double perovskite barium lutetium tantalate, substitutional W on the Ta site, 1-in-4 replacement / r²SCAN / substitution energy 3.75 eV
NaTlCdTe2 (C2/m), substitutional In on the Cd site, 1-in-6 replacement / MACE-MPA-0 (machine-learned potential) / substitution energy 0.15 eV
RhPdIn2 (P4/mmm), Sn substituting for In, 1 in 16 / GGA-PBEsol / substitution energy 0.20 eV
A-lanthanum oxide, substitutional S on the O site (6-fold site), 1-in-18 replacement / GGA-PBEsol / substitution energy 2.01 eV
Pd5Sn7 (I4mm), substitutional As on the Sn site (site 2 of 3), 1-in-21 replacement / HSE / substitution energy 0.50 eV
Mg12AuIn3 (P4/mmm), substitutional Cd on the In site (site 1 of 2), 1-in-6 replacement / MACE-MPA-0 (machine-learned potential) / substitution energy 0.04 eV
Ba2InGaO5 (Ima2), substitutional Zn on the Ga site, 1-in-4 replacement / vdW-DF2 (remark: doubtful: it includes the strain energy of another functional's geometry) / substitution energy 2.25 eV
beryllium selenide (P-3m1), substitutional As on the Se site, 1-in-18 replacement / MACE-MPA-0+D3(BJ) (machine-learned potential) / substitution energy 2.08 eV
Ca3Hf2TaN6 (C2/m), substitutional Sn on the Hf site, 1-in-6 replacement / GGA-PBEsol (remark: doubtful: it relaxed to a cell whose proportions differ from the given one's by over 8%) / substitution energy 5.29 eV
MoIr2 (Pnma), substitutional Ag on the Ir site (site 2 of 2), 1-in-16 replacement / r²SCAN / substitution energy 2.31 eV
Pt6Pd4Si5 (C2), substitutional Ir on the Pt site (site 5 of 6), 1-in-12 replacement / r²SCAN / substitution energy -0.07 eV
calcium metagermanate perovskite (Pnma), substitutional Te on the Ca site, 1-in-8 replacement / r²SCAN / substitution energy 9.05 eV
Bi2Sb4STe8 (P1), substitutional In on the Bi site (next to 2 S and 4 Te), 1-in-4 replacement / rVV10 / substitution energy -0.01 eV
bct indium, substitutional vanadium impurity, 1-in-32 replacement / r²SCAN+D3(BJ)-ATM (remark: doubtful) / substitution energy 0.90 eV
SnSi2As4 (P-42m), substitutional Al on the Sn site, 1-in-4 replacement / r²SCAN / substitution energy -0.42 eV
barium cyanamide (R-3c), substitutional Al on the C site, 1-in-12 replacement / r²SCAN / substitution energy 3.69 eV
Cd3Zn5S5Se3 (Cm), substitutional Br on the Se site (next to 2 Cd and 2 Zn), 1-in-6 replacement / N12 (remark: doubtful: it includes the strain energy of another functional's geometry) / substitution energy 1.29 eV
potassium plumbate (Cmc21), substitutional N on the O site (next to 2 Pb), 1-in-18 replacement / SevenNet-0+D3(BJ) (machine-learned potential) / substitution energy 4.46 eV
Zr4CoP (P4/mcc), substitutional Rh on the Co site, 1-in-4 replacement / BLYP (remark: doubtful: it includes the strain energy of another functional's geometry) / substitution energy -0.95 eV
Zr2Cu2Zn (P4/mbm), substitutional Hg on the Zn site, 1-in-6 replacement / r²SCAN / substitution energy -0.17 eV
TaV2 Laves phase (Fd-3m), substitutional Mn on the Ta site, 1-in-8 replacement / r²SCAN / substitution energy 0.70 eV
NiRh2S4 (I41/amd), substitutional As on the S site, 1-in-16 replacement / r²SCAN+rVV10 (remark: doubtful: it includes the strain energy of another functional's geometry) / substitution energy 0.80 eV
Zr5Pb3 (P63/mcm), substitutional Sc on the Zr site (8-fold site), 1-in-20 replacement / GGA-PBEsol / substitution energy -0.19 eV
Zn3SSeTe (Pm), substitutional Bi on the Te site (site 1 of 2), 1-in-4 replacement / PET-OMat-S (machine-learned potential) / substitution energy 1.93 eV
indium arsenide, substitutional Mo on the In site, 1-in-16 replacement / HSE (remark: doubtful: it includes the strain energy of another functional's geometry) / substitution energy 3.15 eV
CdZn2S3 (P63mc), substitutional Al on the Zn site (site 2 of 2), 1-in-16 replacement / HSE (remark: doubtful: it includes the strain energy of another functional's geometry) / substitution energy 1.08 eV
Hf3Cu4Si2 (P-62m), substitutional Ag on the Cu site (12-fold site), 1-in-12 replacement / HSE / substitution energy 0.61 eV
ScIn2N3 (Cc), substitutional Mg on the In site (site 2 of 2), 1-in-12 replacement / PET-OMat-S (machine-learned potential) / substitution energy -0.75 eV
Au5Sn (R32), Pb substituting for Sn, 1 in 4 / r²SCAN+rVV10 / substitution energy 0.33 eV
L12 PdCu3 (Pm-3m), substitutional Hf on the Pd site, 1-in-8 replacement / r²SCAN / substitution energy 0.47 eV
Cd4ZnSe2Te3 (C2), substitutional Sb on the Te site (site 3 of 3), 1-in-9 replacement / SOGGA (remark: doubtful: it includes the strain energy of another functional's geometry) / substitution energy 1.57 eV
Zr6PdSn2 (P31m), substitutional In on the Sn site, 1-in-6 replacement / GGA-PBEsol / substitution energy 0.88 eV